formula; symmetry; case; theory; surface energy [J/m²]
α-UO3; P-3m1; (10-10) surface, 9.8 Å film; MACE-MPA-0+D3(BJ) (machine-learned potential); 0.74